Experiment gives unstrained TiN (rock salt (B1), Fm-3m) a bulk modulus of 288 GPa. At the DFT (PBE) level, titanium mononitride (space group Fm-3m) (lattice fixed to that of InN) shows a bulk modulus of 42 GPa.

According to DFT (PBE), Fe5Co2PdNi2 (space group P4/mmm) (+1.5% uniaxial strain along [001]) has a magnetic moment of 1.89 μB per atom.

According to r2SCAN meta-GGA, YZr2Ni3Al3 (space group Ima2) (remark: doubtful: it includes the strain energy of another functional's geometry) has a formation energy of -0.67 eV per atom.

According to PET-OMAD-S (machine-learned potential), NbAl5 (space group P6322) has an elastic constant C44 of 101.8 GPa.